| compound | space group | system | method | result |
|---|---|---|---|---|
| MnCoGa(100) slab | P4/nmm, #129 | slab: large | DFT (r2SCAN) | r²SCAN adsorption energy of H -0.72 eV; r²SCAN adsorption energy of S -2.60 eV; r2SCAN adsorption energy of H relative to that of S 1.88 eV |
| ordered Mg$_{0.5}$Cd$_{0.5}$Ag(110) slab | Fm-3m, #225 | slab: large | DFT (r2SCAN) | r²SCAN adsorption energy of H -0.045 eV; r2SCAN E$_{ad}$(CO) -0.42 eV; r2SCAN adsorption energy of H relative to that of CO 0.37 eV |
| TiZnGa$_{2}$(111) slab | P4/mmm, #123 | - | DFT (r2SCAN) | r²SCAN adsorption energy of H -0.42 eV; r²SCAN adsorption energy of S -2.00 eV; r2SCAN adsorption energy of H relative to that of S 1.58 eV |
| MnNi$_{4}$Ga$_{3}$(01-18) slab | R-3m, #166 | - | DFT (r2SCAN) | r²SCAN adsorption energy of H -0.68 eV; r2SCAN E$_{ad}$(CO) -1.656 eV; r2SCAN adsorption energy of H relative to that of CO 0.97 eV |